Simulation summary

We ran DFT (r2SCAN) on a pair made of a beryllium-on-gallium substitution and an aluminum-on-gallium substitution in β-Ga2O3 (C2/m) (charge 0, at a 6-fold site of Ga and a 4-fold site of Ga, C1 symmetry, atom: the defect's Al, with 6 O as neighbours) and found that its on-site force constant along the stiffest axis (all other atoms fixed) is 18.7 eV/Å², its on-site force constant along the intermediate principal axis (all other atoms fixed) is 18.5 eV/Å² and its smallest eigenvalue of the on-site force-constant matrix with all other atoms held fixed is 14.1 eV/Å².
When a carbon-on-oxygen substitution in ZrHfO4 (Pc) (polar orthorhombic phase, Hf and Zr in alternate (001) planes, charge +3, at a 4-fold site of O, C1 symmetry, atom: the defect's C, with 2 O, 1 Hf and 2 Zr as neighbours) is calculated with DFT (r2SCAN), the on-site force constant along the stiffest axis (all other atoms fixed) is 33.2 eV/Å², the on-site force constant along the intermediate principal axis (all other atoms fixed) is 30.2 eV/Å² and the smallest eigenvalue of the on-site force-constant matrix with all other atoms held fixed is 10.5 eV/Å².
We ran DFT (r2SCAN) on a pair made of a carbon antisite on the silicon site and a boron-on-silicon substitution in beta-SiC (3C polytype, charge +1, Cs symmetry, atom: the defect's C, with 3 C as neighbours) (remark: the structure may be metastable in r2SCAN) and found that its on-site force constant along the stiffest axis (all other atoms fixed) is 32.2 eV/Å², its on-site force constant along the intermediate principal axis (all other atoms fixed) is 22.9 eV/Å² and its smallest eigenvalue of the on-site force-constant matrix with all other atoms held fixed is 9.02 eV/Å².
When a pair made of a sulfur-on-phosphorus substitution and a phosphorus antisite on the indium site in cubic InP (F-43m) (charge +1, C3v symmetry, atom: the defect's P, with 3 P as neighbours) is calculated with DFT (r2SCAN) (remark: further local modes may be missing), the on-site force constant along the stiffest axis (all other atoms fixed) is 9.86 eV/Å², the on-site force constant along the intermediate principal axis (all other atoms fixed) is 9.86 eV/Å² and the smallest eigenvalue of the on-site force-constant matrix with all other atoms held fixed is 7.84 eV/Å².
We ran DFT (r2SCAN) on a pair made of a native nitrogen interstitial and a germanium-on-aluminum substitution in wurtzite AlN (P63mc) (charge 0, Cs symmetry, atom: the defect's N, with 1 N, 1 Ge and 3 Al as neighbours) and found that its on-site force constant along the stiffest axis (all other atoms fixed) is 48.7 eV/Å², its on-site force constant along the intermediate principal axis (all other atoms fixed) is 24.3 eV/Å² and its smallest eigenvalue of the on-site force-constant matrix with all other atoms held fixed is 4.95 eV/Å².
We ran DFT (r2SCAN) on a pair made of a nitrogen-on-oxygen substitution and a magnesium-on-scandium substitution in cubic Sc2O3 (Ia-3) (charge +1, C1 symmetry, atom: the defect's Mg, with 5 O and 1 N as neighbours) and found that its on-site force constant along the stiffest axis (all other atoms fixed) is 13.6 eV/Å², its on-site force constant along the intermediate principal axis (all other atoms fixed) is 11.9 eV/Å² and its smallest eigenvalue of the on-site force-constant matrix with all other atoms held fixed is 8.05 eV/Å².
We ran DFT (r2SCAN) on a vacancy of Ga next to interstitial H in zinc-blende GaSb (F-43m) (charge -2, C3v symmetry, atom: the defect's H, with 1 Sb as neighbours) and found that its on-site force constant along the stiffest axis (all other atoms fixed) is 13.5 eV/Å², its on-site force constant along the intermediate principal axis (all other atoms fixed) is 0.54 eV/Å², its smallest eigenvalue of the on-site force-constant matrix with all other atoms held fixed is 0.53 eV/Å² and its EZP(H) − EZP(D) in the harmonic approximation is 48 meV.
We ran DFT (r2SCAN) on a pair made of fluorine in an interstitial position and a sulfur-on-nitrogen substitution in alpha-GaN (charge 0, Cs symmetry, atom: the defect's F, with 3 Ga, 5 N and 1 S as neighbours) and found that its on-site force constant along the stiffest axis (all other atoms fixed) is 15.1 eV/Å², its on-site force constant along the intermediate principal axis (all other atoms fixed) is 14.5 eV/Å² and its smallest eigenvalue of the on-site force-constant matrix with all other atoms held fixed is 11.0 eV/Å².
We ran DFT (r2SCAN) on a pair made of a substitutional sulfur dopant and a substitutional arsenic dopant in diamond cubic Si (Fd-3m) (charge +1, C3v symmetry, atom: the defect's S, with 3 Si as neighbours) and found that its on-site force constant along the stiffest axis (all other atoms fixed) is 11.6 eV/Å², its on-site force constant along the intermediate principal axis (all other atoms fixed) is 11.4 eV/Å² and its smallest eigenvalue of the on-site force-constant matrix with all other atoms held fixed is 2.77 eV/Å².
When a pair made of a fluorine-on-oxygen substitution and a boron-on-beryllium substitution in bromellite (BeO) (charge -2, C1 symmetry, atom: the defect's B, with 1 O and 4 Be as neighbours) is calculated with DFT (r2SCAN), the on-site force constant along the stiffest axis (all other atoms fixed) is 31.9 eV/Å², the on-site force constant along the intermediate principal axis (all other atoms fixed) is 20.6 eV/Å² and the smallest eigenvalue of the on-site force-constant matrix with all other atoms held fixed is 11.2 eV/Å².
When a silicon-on-hafnium substitution in ferroelectric orthorhombic HfO2 (charge 0, C1 symmetry, atom: the defect's Si, with 6 O as neighbours) is calculated with DFT (r2SCAN), the on-site force constant along the stiffest axis (all other atoms fixed) is 24.1 eV/Å², the on-site force constant along the intermediate principal axis (all other atoms fixed) is 20.2 eV/Å² and the smallest eigenvalue of the on-site force-constant matrix with all other atoms held fixed is 16.3 eV/Å².
We ran DFT (r2SCAN) on Al on Mg's site next to B on Mg's site in MgO (Fm-3m) (charge +1, Cs symmetry, atom: the defect's B, with 3 O and 3 Mg as neighbours) and found that its on-site force constant along the stiffest axis (all other atoms fixed) is 19.1 eV/Å², its on-site force constant along the intermediate principal axis (all other atoms fixed) is 17.0 eV/Å² and its smallest eigenvalue of the on-site force-constant matrix with all other atoms held fixed is 16.8 eV/Å².